the reaction Ru(PhEt)(chd)* + O* → Ru(cyclo[C(CH2CH2)CHCHCHCHCH])(chd)* + OH* on Ru(10-15), PhEt: ethylbenzene, chd: 1,3-cyclohexadiene | harmonic transition-state theory on optB88-vdW//rev-vdW-DF2 (remark: the same calculation in rev-vdW-DF2 missed its lab check on barriers; a bond is so stretched that an adsorbate may be little more than its pieces; an adsorbate's ring lies on the surface, and has nearly left its metal) | log10 of the forward rate coefficient in s⁻¹ per surface site at 200 °C, for unit coverages of the reactants -6.0 | log10 of the forward rate coefficient in s⁻¹ per surface site at 300 °C, for unit coverages of the reactants -2.9 | log10 of the forward rate coefficient in s⁻¹ per surface site at 400 °C, for unit coverages of the reactants -0.8
reaction Rh(acac)(cod)* → Rh(cod)* + acac* on Rh(211) precovered with 11.2 H per nm², 1.78 nm² cell, acac: acetylacetonate, cod: 1,5-cyclooctadiene | harmonic transition-state theory on optB88-vdW//rev-vdW-DF2 (remark: the same calculation in rev-vdW-DF2 missed its lab check on clean surfaces' barriers; only an estimate, as no saddle converged; may be too fast, as any rise to the separated fragments isn't counted) | lg(k_fwd/s⁻¹) at 200 °C 12.7 | lg(k_fwd/s⁻¹) at 300 °C 13.0 | lg(k_fwd/s⁻¹) at 400 °C 13.1
decomposition of surface-bound CHCCCHCHO to surface-bound CHCCCHCO and hydrogen adatom on Ir(100) | harmonic transition-state theory on optB88-vdW//rev-vdW-DF2 (remark: the same calculation in rev-vdW-DF2 missed its lab check on barriers) | lg(k_fwd/s⁻¹) at 200 °C 7.7 | lg(k_fwd/s⁻¹) at 300 °C 8.7 | lg(k_fwd/s⁻¹) at 400 °C 9.5 | log10 kb (s⁻¹ per site, unit coverages) at 300 °C 4.2